DFT results

We ran ωB97X-D3(BJ) on gaseous Ru(CO)4(PMe3)⁻ (doublet, anion of: tetracarbonyl(trimethylphosphine)ruthenium) (remark: the ion is at best metastable) and found that its ∠(C–Ru–P)_max is 118 °.